Simulation summary

rSCAN predicts that Zr$_6$AlSn in Pm-3, #200 has a DOS within ~0.4 eV of E$_F$ of 1.174 states/eV per atom.
SevenNet-0 (machine-learned potential) predicts that ScInGaAlO6 in R3 (2 + 2 superlattice) has a formation energy from the elements of -2.47 eV atom⁻¹.
DFT (r2SCAN) gives Cd$_2$SSe in P6$_3$mc, #186 a formation energy from the elements of -0.77 eV atom⁻¹.
PBE+D3(BJ) gives Zn$_4$P$_2$IBr in P3m1, #156 (1/1 superlattice) a crystallographic density D$_x$ of 4.534 g/cm3, an average nearest-neighbor distance of 2.386 Å, a cell length a of 4.012 Å, a unit-cell parameter c of 13.93 Å, an average bond length from I to its 3 closest atoms of 2.772 Å and an average bond length from Br to its 3 closest atoms of 2.653 Å.
DFT (r2SCAN) predicts that an isolated sheet of TaS$_2$ (two monolayers in the same orientation, sulfur above sulfur) has a work function Φ of 6.07 eV.
rev-vdW-DF2 gives a sheet of VTe2 a magnetic moment of 0.33 μB/atom.
DFT-PBEsol gives MgZnSnSiO$_6$ in R3, #146 (2/2 superlattice) an atomic volume of 9.9 A^3/atom.
rev-vdW-DF2 predicts that an isolated sheet of CrPI (2L, θ = 180°, P atop Cr) has a cell length a of 3.553 Å, an average nearest-neighbor distance of 2.503 Å, a thickness d from the bottommost to the topmost atom of 9.217 Å and a centre-to-centre interlayer spacing of 6.141 Å.